DFT results

Task: estimate the MS1 result for PuAl2 in Cmmm, orthorhombic (remark: doubtful: the average over energy may be far from the value at the Fermi level itself, and can even change the other way).
Answer: DOS near EF (about ±0.4 eV) 1.779 states/eV per atom

Q: What does WC give for Rb2PbSe2O8 in R-3m?
A: The hole effective mass (harmonic mean over directions) is 2.754 m₀.

Q: What does vdW-DF2 give for IrIn2BiO8 in Cmmm, orthorhombic ((001) biaxial strain, ε = -0.8%)?
A: The DOS near EF (about ±0.4 eV) is 0.260 states/eV per atom, the spin polarization near EF is 16.78 % and the highest spin magnetic moment among all atomic sites is 0.808 Bohr magnetons.

Q: What does r²SCAN give for In2Cu2BiSb in P-4m2, tetragonal?
A: The lattice parameter a is 4.608 angstrom, the c lattice constant is 6.485 angstrom, the volumetric mass density is 8.290 g cm⁻³, the mean NN distance is 2.800 angstrom, the d_min(In–first shell) is 2.764 angstrom and the maximum first-shell In–neighbour separation r_max is 3.258 angstrom.

Q: What does GGA-PBEsol give for Mo3VSe4Te4 in Pm (-1.5% uniaxial strain along [010])?
A: The DOS near EF (about ±0.4 eV) is 0.394 states/eV per atom.

Task: estimate the GGA-PBEsol result for ReFe in C2/m, monoclinic (at the lattice parameters of MnFe).
Answer: mean NN distance 2.325 angstrom and average distance from the Re site to its 12 nearest neighbors 2.431 angstrom

Task: estimate the r²SCAN result for Ir3Zn2 in R-3m.
Answer: theoretical VBM–CBM gap 0.00 eV

Q: What does r²SCAN give for hexagonal Pt2Si (applied [0001]–[1-100] shear of +2.25%)?
A: The mean NN distance is 2.413 angstrom, the d_min(Pt–first shell) is 2.366 angstrom and the maximum first-shell Pt–neighbour separation r_max is 2.892 angstrom.